First-principles data

Q: What does rev-vdW-DF2 give for Ti adatom on free-standing monolayer phosphorene?
A: The most stable charge with Fermi level in mid gap is 0.00 e.

Q: What does rev-vdW-DF2 give for interstitial Mo inside the layer in free-standing monolayer 2H-MoSe2?
A: The most stable charge with Fermi level in mid gap is 0.00 e.

Task: estimate the dielectric-dependent range-separated hybrid r2SCAN result for Si_Se defect in a free-standing 1T-PtSe2 monolayer.
Answer: most stable charge with Fermi level in mid gap 0.00 e, highest stable charge 1 e and lowest stable charge -1 e

Task: estimate the rev-vdW-DF2 result for Mg on Sn's site in free-standing monolayer 1T-SnSe2 (remark: a further charge may be stable).
Answer: most stable charge with Fermi level in mid gap 0.00 e

Q: What does HSE06 give for C on S's site beside C on S's site in the same plane in free-standing monolayer 2H-MoS2?
A: The most stable charge with Fermi level in mid gap is 0.00 e, the highest stable charge is 0.00 e and the lowest stable charge is -1 e.

Q: What does rev-vdW-DF2 give for the O adatom on freestanding monolayer 2H-WSe2 under 2% biaxial tensile strain?
A: The most stable charge with Fermi level in mid gap is 0.00 e.

Task: estimate the dielectric-dependent range-separated hybrid r2SCAN result for Ge substituting for In in free-standing monolayer InSe.
Answer: most stable charge with Fermi level in mid gap 1 e, highest stable charge 1 e and lowest stable charge -1 e

Q: What does dielectric-dependent range-separated hybrid r2SCAN give for a single I atom adsorbed on a suspended 2H-WS2 monolayer?
A: The most stable charge with Fermi level in mid gap is 0.00 e, the highest stable charge is 1 e and the lowest stable charge is -1 e.

Task: estimate the HSE06 result for Se_Hf defect in a free-standing 1T-HfSe2 monolayer.
Answer: most stable charge with Fermi level in mid gap 0.00 e and only stable charge 0.00 e

Task: estimate the r2SCAN+rVV10 result for Te_S defect in a free-standing 1T-HfS2 monolayer.
Answer: most stable charge with Fermi level in mid gap 0.00 e

Task: estimate the HSE06 result for a single Sb atom adsorbed on a suspended 2H-MoTe2 monolayer (remark: a charge is only barely stable).
Answer: most stable charge with Fermi level in mid gap 0.00 e, highest stable charge 1 e and lowest stable charge -1 e

Task: estimate the HSE06 result for B on N's site beside a vacancy of N in free-standing monolayer h-BN.
Answer: most stable charge with Fermi level in mid gap 0.00 e, highest stable charge 1 e and lowest stable charge -1 e

Task: estimate the dielectric-dependent range-separated hybrid r2SCAN result for Nb on Mo's site in free-standing monolayer MoSi2N4.
Answer: most stable charge with Fermi level in mid gap -1 e, highest stable charge 1 e and lowest stable charge -1 e

Q: What does r2SCAN+rVV10 give for the Ti adatom on free-standing penta-PdSe2 monolayer?
A: The most stable charge with Fermi level in mid gap is 0.00 e.

Q: What does r2SCAN+rVV10 give for the Pd adatom on free-standing penta-PdS2 monolayer?
A: The most stable charge with Fermi level in mid gap is 0.00 e.

Q: What does HSE06 give for Sn_S in free-standing puckered monolayer SnS (remark: a further charge may be stable)?
A: The most stable charge with Fermi level in mid gap is 0.00 e, the highest stable charge is 2 e and the lowest stable charge is -2 e.

Task: estimate the dielectric-dependent range-separated hybrid r2SCAN result for tellurium vacancy in free-standing single-layer GaTe.
Answer: most stable charge with Fermi level in mid gap 0.00 e, highest stable charge 2 e and lowest stable charge -2 e

Task: estimate the r2SCAN+rVV10 result for Cl-for-Se substitution in a suspended 2H Janus MoSSe monolayer (remark: a further charge may be stable).
Answer: most stable charge with Fermi level in mid gap 1 e

Q: What does r2SCAN+rVV10 give for Ta on Zr's site beside an adatom of H in free-standing monolayer 1T-ZrS2?
A: The most stable charge with Fermi level in mid gap is 2 e.